r2SCAN meta-GGA predicts that LiAcTeO₅ (space group C2/c, #15) has a Li–O nearest-neighbor distance of 1.89 Å, a Te–O nearest-neighbor distance of 1.91 Å and an Ac–O nearest-neighbor distance of 2.56 Å.